Calculated properties

formula; case; method; remark; change in arsenic 3d binding energy from its perfect-crystal value [eV]
gallium arsenide; substitutional zirconium on the gallium site, charge +1, atom: As with 3 Ga at 2.48 Å and 1 Zr at 2.60 Å, 2.6 Å from the defect; HSE06 ΔSCF on r2SCAN geometries; "such values missed their lab check; one k-point can split like atoms by about 0.3 eV"; 0.11